Formula & Symmetry & System & Method & Remark & Result \\
\hline
clean RuAl(110) surface & - & ordered monolayer of the thiol C6H6S (R-SH → RS* + ½ H2, R = phenyl), 3.19 molecules per nm², 2 per cell & rev-vdW-DF2 & this kind of calculation missed its lab check; r2SCAN+rVV10's magnetism here may be an artefact; a ring has leant over, and binds through its carbons & monolayer thickness d between the uppermost atoms of the uncoated substrate and of the molecules, neglecting H 4.0 Å \\
2H-MoS$_{2}$ & - & selenium substituting for sulfur paired with rhenium substituting for molybdenum, 2H polytype, at the measured lattice, charge +1 & DFT-r2SCAN & such values missed their lab check, which had only other elements & ΔE$_{B}$(S 2p) relative to the perfect crystal (initial state, mean of 3 atoms 2.5 Å from the defect centre) 0.69 eV; ΔE$_{B}$(Mo 3d) relative to the perfect crystal (initial state, mean of 2 atoms 2.6 Å from the defect centre) 0.41 eV; mean S 2p BE shift vs. defect-free bulk in the initial-state approximation (2 atoms 3.4 Å from the defect centre, lower-valued of 2 groups at this distance) 0.39 eV; initial-state ΔE$_{B}$(S 2p) w.r.t. perfect crystal (avg. of 2 atoms at r = 3.4 Å from defect center, higher-valued of 2 site types at this r) 0.67 eV; ΔE$_{B}$(Mo 3d) relative to the perfect crystal (initial state, mean of 2 atoms 3.4 Å from the defect centre) 0.46 eV; ΔE$_{B}$(Mo 3d) relative to the perfect crystal (initial state, mean of 2 atoms 4.1 Å from the defect centre) 0.45 eV \\
ZnInGaO4 & R3m & Er on Ga's site, ordered model, neutral & r2SCAN + T-matrix & not checked against measurements; the real, disordered material conducts heat much less well & f$_{res}$,min from the phonon scattering phase shifts, sharp or broad resonance 2.4 THz \\
single-atom Cr on monolayer h-BN & - & - & r2SCAN+rVV10 & - & adatom–N bond length (shortest) at the most stable site 2.64 Å; elevation above the unadsorbed surface's outermost atom at the energetically lowest site 2.66 Å; atoms-in-molecules (AIM) charge at the lowest-energy site 0.10 e; absolute value of the Hirshfeld-projected spin moment on the adatom, most stable site 5.65 μ_B \\
SiH2(NEt2)2 adsorbed on bare wurtzite ZnO(10-10) & - & coverage 0.54 per nm², intact & HSE06-D3//r2SCAN+rVV10 & not checked against measurements; partly dissociated, with a bond stretched by over 18% & energy of adsorption, negative when adsorption is favorable -3.04 eV \\
IrAl & Pm$\bar{3}$m, cubic & lanthanum diffusion via vacancies, on Ir's site, paired with a vacancy of Ir & PBEsol on r2SCAN geometries & not checked against measurements; an upper bound; activation energies built on it missed their lab check & E$_{m}$ (3D) 4.03 eV; energy of the highest solute–vacancy exchange transition state above the lowest-energy solute–vacancy pair 0.93 eV \\
α-cristobalite SiO$_{2}$(101) surface with 4.9 single silanol groups per nm² & - & band of the O-H stretch of hydrogen-bonded OH bonded to Si (2 modes per cell) at the reacting site after the step Hf-O-H* + SiH(NMe2)3 → Hf-O-SiH(NMe2)2* + HNMe2 (earlier: HfCl4 binds at O-H and loses Cl as HCl, then H2O replaces the grafted group's Cl with OH, releasing HCl (three times)), 1.6 nm² cell & DFT-PBEsol & the product may have lower forms & d$_{avg}$ of the bonds involved in the stretching mode 1.011 Å \\
SiH$_{4}$(ads) → SiH$_{3}$(ads) + H(ads) on Rh(111) at a F precoverage of 11.9 nm⁻² & - & 1.01 nm² cell & optB88-vdW//rev-vdW-DF2 & the same calculation in rev-vdW-DF2 missed its lab check on clean surfaces' barriers; it may split as it lands & E$_{TS}$ − E$_{IS}$, with the adsorbed reactant as initial state 0.82 eV \\
Si$_{3}$H$_{8}$(ads) → SiH$_{3}$SiHSiH$_{3}$(ads) + H(ads) on Si-terminated IrSi(011), axes b < a < c, at an Cl precoverage of 8.9 nm⁻² & - & 1.57 nm² cell & RPBE//rev-vdW-DF2 & it binds differently on the clean surface; the clean surface's value is doubtful & difference in gas-referenced transition-state energy between the covered and clean surfaces (covered − clean) 1.83 eV \\
2H-MoS$_{2}$ (P63/mmc) substitutionally doped with bromine to 5.8×10²⁰ cm⁻³ (1.56% of the sulfur sites) & - & bulk layered crystal, periodic array of neutral dopants, at the undoped r2SCAN+rVV10 lattice, site symmetry m & r2SCAN+rVV10 & not checked against measurements; another form is close in energy, and other methods may prefer it & average Br nearest-neighbor distance 2.664 Å; min. NN distance of Br 2.607 Å; longest bond length around Br 2.779 Å; distance of Br from the ideal lattice position 0.33 Å; mag. moment/dopant 0.99 μ_B; average nearest-neighbor distance of the replaced atom in the undoped crystal 2.405 Å \\
Al(CH3)2Cl adsorbed on Al-terminated D023-ZrAl3(110) & - & - & rev-vdW-DF2 & this method missed its lab check on binding energies; some starts fell apart, so it may be short-lived & harmonic Gibbs free energy of adsorption at 10 Pa and 200 °C -0.09 eV; harmonic Gibbs free energy of adsorption at 10 Pa and 300 °C 0.18 eV; harmonic Gibbs free energy of adsorption at 10 Pa and 400 °C 0.46 eV \\
Si$_{0.5}$Ge$_{0.5}$(100)(2×1) with two Cl per dimer (one on each atom) & - & etch step (*Si)SiCl3 + *Ge-Cl → *Si-*Ge + SiCl4(g), where the two that stay were already bonded before the step (SiCl4 leaving, with a neighbour's Cl; once the site has reacted with 2 Cl2), at the Si that starts bonded to Cl at 2.05, Cl at 2.05, Cl at 2.06 and Si at 2.46 Å, whose 2.46 Å bond breaks, 1.22 nm² cell & RPBE//r2SCAN+rVV10 & r2SCAN+rVV10 missed its lab check on desorption; includes a rearrangement after desorption; includes the strain of a crowded layer; may include the relief of strain in an etched pit; one random arrangement of the alloy & desorption energy E$_{des}$ of the volatile product -1.20 eV \\
Ga-Zn-O in the amorphous phase (Ga:Zn at. ratio 2:1) & - & Ga atom (bonded to 4 O at 1.85 to 1.90 Å), defect-free, quenched sample 8 & LAK on r2SCAN geometries & such values missed their lab check; a learned potential made the glass & ⁷¹Ga quadrupole coupling constant (C_Q) -15.8 MHz \\
third intermediate in the aqueous cleavage of the Si-N bond of Si(OH)2-NH in the ring Si(OH)2NH(SiH2NH) (a cluster model of silicon nitride) by water (helped by H3PO4) & - & 3 further explicit waters, etchant at 1 mol/L, associative path; at this point: adduct & ωB97M-V/SMD//B3LYP-D4 & - & Si–N(leaving group) Wiberg bond index 0.32; partial charge on the central Si from IAO population analysis 1.85 e; intrinsic atomic orbital (IAO) charge of the departing nitrogen -0.97 e \\
loss of one H atom from adsorbed AlH$_{2}$(CH$_{2}$CHCH$_{2}$) to the surface, forming AlH(CH$_{2}$CHCH$_{2}$)* and H*, on Al-terminated NiAl(100) & - & - & RPBE//rev-vdW-DF2 & - & E$_{TS}$ − E$_{IS}$, with the adsorbed reactant as initial state 0.49 eV; transition-state energy referenced to the vapour-phase reactant -1.82 eV \\
breaking of the Si-N bond by OH⁻(aq) in SiN_x modeled as the cluster Si(OH)$_{3}$-NHSi(NH$_{2}$)$_{3}$ & - & 3 further explicit waters, etchant at 1 mol/L, associative path & LC-ωPBE-D3(BJ)/SMD//B3LYP-D4 & this method missed its lab check & G$_{rel}$ of the product complex (25 °C, reference: infinitely separated reactants) -34.8 kJ/mol \\
α-Al$_{2}$O$_{3}$ & R$\bar{3}$c, rhombohedral & technetium substituting for aluminum, net spin 3 μB at charge +1 and 2 μB at charge 0 & DFT-HSE06 & from an extrapolated curve; such barriers missed their lab check, and real ones can be far lower & classical thermal barrier for electron capture from the 1D configuration-coordinate model, starting charge state +1 2.36 eV \\
ScAl & Pm-3m & randomly placed Sc atoms on Al sites, 6.1 per 100 lattice sites, or 12% of the Al sites, begun with parallel moments, atoms at rest, averaged over directions, two spin channels in parallel & LDA + Kubo-Greenwood on PBEsol geometries & spin mixing could raise it; relaxed without spin & electrical resistivity in the T → 0 limit 143 μΩ cm; specific residual resistivity of the defects ρ$_{0}$/c 23 μΩ cm per % of sites \\
amorphous oxide with a metal composition of In:Ga:Zn = 5:1:6 & - & Zn atom (neighbours O at 1.90, 1.93 and 1.94 Å; nearest metal In at 2.75 Å; 1.9 Å from the defect) at an O vacancy holding one H (charge 0; as H on metal; the missing O was bonded to 2 In and 2 Zn; nearest metals Zn at 1.9 Å, In at 2.0 Å, In at 2.0 Å, Zn at 2.3 Å and Zn at 3.1 Å) & LAK on r2SCAN geometries & a learned potential made the glass; it may ionize in a larger cell; this form is never the stable one in HSE06 & local s spin magnetization inside the PAW sphere 0.034 electrons; p-electron spin moment of the atom within its PAW sphere 0.049 electrons; spin-up minus spin-down d occupation in the atom's PAW sphere 0.008 electrons \\
Si transport along the coincidence interface of Mo(110) with TaN(0001) of WC type, Ta-terminated & - & matched at 15:14 surface cells, rotated by 0.4°, TaN strained by 1.4% and -0.7% & RPBE & the same calculation in r2SCAN missed its lab check; an idealized interface & energy of Si in the substitutional position above its ground-state configuration there 0.00 eV; energy of the Si–vacancy complex on Mo sites above the most stable Si configuration there 2.48 eV; interstitial or interstitialcy Si defect energy, with the most stable Si state there as zero 2.77 eV \\
free-standing Hf$_{0.5}$Zr$_{0.5}$O$_{2}$ slab (parent phase: tetragonal P42/nmc, orientation: (100), cation layers: 8) & - & indexed on a 3.6 × 3.6 × 5.2 Å cell, Hf and Zr in alternate planes, with 1 × (O added as a peroxide) on each face per 37 Å² cell & r2SCAN+rVV10 & not checked against measurements; it may have no barrier to the lower form; only metastable & effective co-ordination number of cation layer 7, counting inwards from the face whose vacuum level is higher 7.2; effective co-ordination number of cation layer 8, counting inwards from the face whose vacuum level is higher 5.7 \\
In-Zn-O in the amorphous phase (In:Zn at. ratio 1:2) & - & Zn atom (bonded to 4 O; to 5 O without the defect; 3.26 Å from the defect) at an O vacancy (charge +2; the missing O was bonded to 2 In and 2 Zn; nearest metals In at 2.4 Å, In at 2.4 Å, Zn at 2.5 Å, Zn at 2.5 Å and Zn at 2.8 Å) & HSE06 on r2SCAN geometries & such values missed their lab check; a learned potential made the glass; includes a lasting rearrangement of the glass & zinc-67 quadrupolar coupling C_Q 14.6 MHz \\
Si(111), with one F on each top Si atom & - & etch step (*Si)SiF3 + Br(g) → *Si• + SiBrF3(g) (Br• breaking the last Si-Si back bond; once the site has reacted with 2 F2), 1.15 nm² cell & HSE06-D3(BJ)//r2SCAN+rVV10 & this method missed its lab check on barriers; an adsorbed atom starts beneath the surface; semilocal DFT tends to lower or remove radicals' barriers & overall barrier including desorption (largest rise from any state to a later one) 0.51 eV \\
hydroxylated bixbyite In2O3(111), with 3.4 bridging OH per nm² & - & reaction O-SnCl3* + H2O → O-SnCl2(OH)* + HCl (co-reactant's ligand exchange; following O-H* + SnCl4 → O-SnCl3* + HCl; the grafted Sn is bonded to one O and one OH of the surface), 1.78 nm² cell & ωB97M-V//r2SCAN+rVV10 & not checked against measurements & E$_{ads}$ of the unreacted molecule (negative = bound) -1.06 eV; reaction energy from separated reactants to separated products 0.56 eV; reaction energy to the adsorbed product state, referenced to the separated reactants, before desorption 0.20 eV; energy of desorption of the gaseous product 0.36 eV \\